Calculated properties

[r2SCAN+rVV10 shifted to the HSE06 gap] EuYbI4 (space group P2/m): na(589 nm) = 1.93, b-axis refractive index at 589 nm = 2.06, n (E ∥ c, λ = 589 nm) = 2.07
[r2SCAN shifted to the HSE06 gap + SOC] BaCa2PbCl8 (space group P2/m): n (E ∥ c, λ = 589 nm) = 1.79, na(589 nm) = 1.81, b-axis refractive index at 589 nm = 1.82
[r2SCAN+U+rVV10 shifted to the HSE06 gap] FeIrCl6 (space group P-31c): no(589 nm) = 3.27, n (E ∥ c, λ = 589 nm) = 2.59
[r2SCAN+rVV10 shifted to the HSE06 gap] magnesium indium sulfide (space group I-42m): no(589 nm) = 2.35, n (E ∥ c, λ = 589 nm) = 2.37
[r2SCAN shifted to the HSE06 gap] Li4DyEr3S8 (space group R-3m): no(589 nm) = 2.48, n (E ∥ c, λ = 589 nm) = 2.36
[r2SCAN shifted to the HSE06 gap] AgAlSi3O8 (space group P-1): index of refraction at 589 nm for light polarized 37° from the c-axis = 1.59, index of refraction at 589 nm for light polarized 53° from the c-axis = 1.60, RI at 589 nm (vibration direction 30° from b) = 1.60
[r2SCAN shifted to the HSE06 gap] MgCd(AsO4)F (space group C2/c): RI (589 nm, ⊥ bc plane) = 1.76, n (E ∥ c, λ = 589 nm) = 1.77, b-axis refractive index at 589 nm = 1.79
[r2SCAN+rVV10 shifted to the HSE06 gap] Ba2CuAsO (space group P21/m): index of refraction at 589 nm for light polarized 32° from the c-axis = 3.23, refractive index at 589 nm for light polarized at 14° to a = 3.25, b-axis refractive index at 589 nm = 3.83
[r2SCAN+U shifted to the HSE06 gap] RbU2O6 (space group Imma): na(589 nm) = 2.00, b-axis refractive index at 589 nm = 1.99, n (E ∥ c, λ = 589 nm) = 2.00
[r2SCAN shifted to the HSE06 gap] K2LaPuO4 (space group P2/m): refractive index approximately perpendicular to (001) at a wavelength of 589 nm = 1.85, b-axis refractive index at 589 nm = 2.02, refractive index at 589 nm for light polarized at 6° to a = 2.05
[r2SCAN shifted to the HSE06 gap] CaPdP2O7 (space group Imma): na(589 nm) = 1.78, b-axis refractive index at 589 nm = 1.84, n (E ∥ c, λ = 589 nm) = 1.88
[r2SCAN+rVV10 shifted to the HSE06 gap] Cs2TeI4Cl2 (space group I4/mmm): no(589 nm) = 3.11, n (E ∥ c, λ = 589 nm) = 2.18
[r2SCAN shifted to the HSE06 gap] chalcopyrite silver aluminum selenide: no(589 nm) = 2.61, n (E ∥ c, λ = 589 nm) = 2.57; vs lab value: refractive index 2.47 (chalcopyrite)
[r2SCAN+rVV10 shifted to the HSE06 gap] Rb2LiPS4 (space group Fddd): na(589 nm) = 1.98, b-axis refractive index at 589 nm = 1.96, n (E ∥ c, λ = 589 nm) = 1.95
[r2SCAN shifted to the HSE06 gap] KLa2TaO6 (space group C2/m): index of refraction at 589 nm for light polarized 34° from the c-axis = 1.95, b-axis refractive index at 589 nm = 1.96, refractive index at 589 nm for light polarized at 18° to a = 1.97
[r2SCAN+rVV10 shifted to the HSE06 gap] BiNiIn2S6 (space group P21/m): principal refractive index at 589 nm approximately along b* = 2.89, refractive index at 589 nm for light polarized at 21° to a = 3.02, index of refraction at 589 nm for light polarized 46° from the c-axis = 3.49
[r2SCAN shifted to the HSE06 gap] strontium zirconate (space group Imma): na(589 nm) = 2.01, b-axis refractive index at 589 nm = 2.02, n (E ∥ c, λ = 589 nm) = 2.03
[r2SCAN shifted to the HSE06 gap] HfF4 (space group I41/amd): no(589 nm) = 1.61, n (E ∥ c, λ = 589 nm) = 1.58
[r2SCAN shifted to the HSE06 gap + SOC] Zr2Ni2AlBi (space group I-42d): no(589 nm) = 4.62, n (E ∥ c, λ = 589 nm) = 4.80
[r2SCAN shifted to the HSE06 gap + SOC] CsBi3Se5 (space group Pnma): na(589 nm) = 4.22, b-axis refractive index at 589 nm = 4.57, n (E ∥ c, λ = 589 nm) = 4.79
[r2SCAN+rVV10 shifted to the HSE06 gap] FrBiO2 (space group C2/c): b-axis refractive index at 589 nm = 1.99, refractive index nearly perpendicular to (100) at a wavelength of 589 nm = 2.03, index of refraction at 589 nm for light polarized 5° from the c-axis = 2.16
[r2SCAN shifted to the HSE06 gap + SOC] Sr3Po2Se (space group P-3m1): no(589 nm) = 2.90, n (E ∥ c, λ = 589 nm) = 2.95
[r2SCAN+rVV10 shifted to the HSE06 gap] K2BaThSe4 (space group P2/m): index of refraction at 589 nm for light polarized 34° from the c-axis = 2.24, b-axis refractive index at 589 nm = 2.38, refractive index at 589 nm for light polarized at 16° to a = 2.41
[r2SCAN+rVV10 shifted to the HSE06 gap] BeICl (space group C2/m): refractive index at 589 nm for light polarized at 30° to a = 1.77, b-axis refractive index at 589 nm = 1.90, index of refraction at 589 nm for light polarized 55° from the c-axis = 1.92
[r2SCAN+rVV10 shifted to the HSE06 gap] RbBiBeS3 (space group P21/m): refractive index at 589 nm for light polarized at 17° to a = 2.33, b-axis refractive index at 589 nm = 2.65, index of refraction at 589 nm for light polarized 33° from the c-axis = 2.69
[r2SCAN shifted to the HSE06 gap] CsGaSiO4 (space group P63): no(589 nm) = 1.64, n (E ∥ c, λ = 589 nm) = 1.62
[r2SCAN shifted to the HSE06 gap] Na3Cr3TiSe8 (space group R-3m): no(589 nm) = 3.28, n (E ∥ c, λ = 589 nm) = 3.02
[r2SCAN+rVV10 shifted to the HSE06 gap] InGaF4 (space group C2/c): b-axis refractive index at 589 nm = 1.66, index of refraction at 589 nm for light polarized 24° from the c-axis = 1.67, refractive index at 589 nm for light polarized at 47° to a = 1.71
[r2SCAN shifted to the HSE06 gap] K2WO2(P2O7) (space group C2/c): index of refraction at 589 nm for light polarized 20° from the c-axis = 1.67, b-axis refractive index at 589 nm = 1.69, refractive index at 589 nm for light polarized at 11° to a = 1.70
[r2SCAN+rVV10 shifted to the HSE06 gap] AgHIBr (space group R3m): no(589 nm) = 1.96, n (E ∥ c, λ = 589 nm) = 2.14
[r2SCAN shifted to the HSE06 gap] K2Sc2SnO6 (space group C2/m): refractive index n for 589 nm light polarised normal to (001) = 1.75, na(589 nm) = 1.87, b-axis refractive index at 589 nm = 1.87
[r2SCAN+rVV10 shifted to the HSE06 gap] Tl3Bi2PuTe6 (space group C2/m): index of refraction at 589 nm for light polarized 50° from the c-axis = 5.09, RI at 589 nm (vibration direction 32° from b) = 5.35, refractive index at 589 nm for light polarized at 22° to a = 5.42